First-principles data

With r2SCAN+rVV10, we obtain for monoclinic P21/c ZrO2 with 6.25% cation-site Cr doping and 1.56% of O sites vacant for charge compensation (zero stress, one Zr30Cr2O63 special quasirandom structure (SQS)) an average transverse effective charge Z*_T of Cr of 3.40 e, an average transverse effective charge Z*_T of Zr of 5.28 e and an average transverse effective charge Z*_T of O of -2.62 e.

Calculations on HfO2 in the tetragonal P42/nmc structure with Cr replacing 18.8% of the cations, charge-balanced by vacancies on 4.69% of the O sites (zero stress, one Hf26Cr6O61 special quasirandom structure (SQS)) with r2SCAN+rVV10 (remark: the tetragonal cell is distorted, and is tetragonal only on average) yield an average transverse effective charge Z*_T of Cr of 3.29 e, an average transverse effective charge Z*_T of Hf of 5.18 e and an average transverse effective charge Z*_T of O of -2.53 e.